formula	system	functional	remark	result
adsorbate-free cubic-phase TaN(100) with structural distortion	C atom (in C12H30N4W; bonded to 3 H and C; one of 6 alike) of reacted W(NtBu)2(NMe2)2 (split into C10H24N3W (on N and Ta) and C2H6N (on Ta)), coverage 0.65 per nm²	r2SCAN+rVV10	the thin slab distorts; the surface is metastable, as it has a lower form; other products may be lower	bond length C-H 1.09 Å; bond length C-C 1.53 Å; height above the adsorbate-free surface's top heavy atom 2.7 Å
bare InP(110)	C atom (bonded to 3 H and Si; one of 6 alike) of intact adsorbed SiMe3(NHSiMe3), coverage 0.68 per nm²	r2SCAN+rVV10	-	bond length C-H 1.09 Å; bond length C-Si 1.86 Å; height above the adsorbate-free surface's top heavy atom 3.9 Å
pristine Si0.5Ge0.5(100) with buckled dimers in a p(2×2) arrangement	C atom (bonded to 3 H and C) of intact adsorbed EtSH, coverage 0.82 per nm²	r2SCAN+rVV10	one random arrangement of the alloy	bond length C-H 1.09 Å; bond length C-C 1.51 Å; height above the adsorbate-free surface's top heavy atom 2.7 Å
bare Al(111)	C atom (in C12H10Co2O6; bonded to H, C and 2 Co) of reacted dicobalt hexacarbonyl tert-butylacetylene (rearranged), coverage 0.91 per nm²	r2SCAN+rVV10	other products may be lower	bond length C-H 1.08 Å; bond length C-C 1.32 Å; bond length C-Co 1.98 Å; height above the adsorbate-free surface's top heavy atom 5.3 Å
clean (100) surface of TiN	C atom (in C2H5; bonded to 2 H and C, and to Ti of the surface) of the adsorbed product of the step AlEt3 → AlEt2* + Et*, coverage 0.86 per nm²	r2SCAN+rVV10	the product may have lower forms	bond length C-H 1.10 Å; bond length C-C 1.52 Å; bond length C-Ti (to the surface) 2.17 Å; height above the adsorbate-free surface's top heavy atom 2.3 Å
F-terminated monoclinic HfO2(001) (7.6 bridging F/nm²)	C atom (bonded to 3 H and Si; one of 3 alike) of intact adsorbed SiMe3Cl, coverage 0.95 per nm²	r2SCAN+rVV10	one of several forms of this termination; the surface is metastable, as it has a lower form; at best metastable, as a reacted form is lower	bond length C-H 1.09 Å; bond length C-Si 1.85 Å; height above the adsorbate-free surface's top heavy atom 2.1 Å
bare Mo(110) surface	C atom (bonded to 2 H, C and Si) of intact adsorbed Si(nPr)(OMe)3, coverage 0.65 per nm²	r2SCAN+rVV10	at best metastable, as a reacted form is lower	bond length C-H 1.10 Å; bond length C-C 1.54 Å; bond length C-Si 1.86 Å; height above the adsorbate-free surface's top heavy atom 4.8 Å
(NH2 + H)/Si(100)-(2×1) (one pair per dimer, all NH2 on one side of the row)	C atom (bonded to 3 H and C; one of 2 alike) of intact adsorbed AlMe2(OiPr), coverage 0.85 per nm²	r2SCAN+rVV10	-	bond length C-H 1.09 Å; bond length C-C 1.52 Å; height above the adsorbate-free surface's top heavy atom 3.4 Å
hydroxylated α-Al2O3(0001), with 15.3 bridging OH per nm²	C atom (in a molecule with no bond to the surface; bonded to 3 H and N; one of 2 alike) of intact adsorbed 1,3-dimethylimidazol-2-ylidene, coverage 0.73 per nm²	r2SCAN+rVV10	-	bond length C-H 1.09 Å; bond length C-N 1.45 Å; height above the adsorbate-free surface's top heavy atom 3.1 Å
bare Co(0001) surface	C atom (bonded to H and 2 C, and to 3 Co of the surface) of intact adsorbed Pt(MeCp)Me3, coverage 1.19 per nm²	r2SCAN+rVV10	at best metastable, as a reacted form is lower	bond length C-H 1.12 Å; bond length C-C 1.47 Å; shortest bond length C-Co (to the surface) 2.24 Å; longest bond length C-Co (to the surface) 2.34 Å; height above the adsorbate-free surface's top heavy atom 1.9 Å
bare Cu(111) surface	C atom (in C10H14CuO4; bonded to H and 2 C, and to Cu of the surface) of the adsorbed product of the step Cu(acac)2 → Cu(acac)* + acac*, coverage 1.14 per nm²	r2SCAN+rVV10	the product may have lower forms	bond length C-H 1.09 Å; bond length C-C 1.44 Å; bond length C-Cu (to the surface) 2.25 Å; height above the adsorbate-free surface's top heavy atom 2.4 Å
monoclinic ZrO2(-111) hydroxylated to 4.5 bridged OH groups/nm²	C atom (bonded to 2 H, C and Si) of intact adsorbed Si(nPr)(OMe)3, coverage 0.75 per nm²	r2SCAN+rVV10	a bond of the surface opens	bond length C-H 1.09 Å; bond length C-C 1.54 Å; bond length C-Si 1.90 Å; height above the adsorbate-free surface's top heavy atom 2.8 Å
bare β-Si3N4(0001)	C atom (in C8H21N2Si; bonded to 3 H and C; one of 4 alike) of reacted SiH2(NEt2)2 (split into C8H21N2Si (on N and Si) and H (on Si)), coverage 0.67 per nm²	r2SCAN+rVV10	the surface is metastable, as it has a lower form; other products may be lower	bond length C-H 1.09 Å; bond length C-C 1.51 Å; height above the adsorbate-free surface's top heavy atom 2.8 Å
(101) face of alpha-cristobalite SiO2 carrying 4.9 hydroxyls per square nanometre as single silanols	C atom (in C5H5FeO3; bonded to H, O and 2 C; one of 2 alike) of the adsorbed product of the step O-Fe(C5H5)* + O3 → O-Fe(C5H5O3)* (earlier: FeCp2 binds at O-H and loses Cp as CpH), coverage 0.61 per nm²	r2SCAN+rVV10	the product may have lower forms	bond length C-H 1.09 Å; bond length C-O 1.44 Å; shortest bond length C-C 1.51 Å; longest bond length C-C 1.56 Å; height above the adsorbate-free surface's top heavy atom 1.4 Å
clean (110) surface of In0.5Ga0.5As	C atom (bonded to H, N and C; one of 2 alike) of intact adsorbed pyridine, coverage 0.69 per nm²	r2SCAN+rVV10	the alloy is an ordered stand-in	bond length C-H 1.08 Å; bond length C-N 1.34 Å; bond length C-C 1.38 Å; height above the adsorbate-free surface's top heavy atom 1.9 Å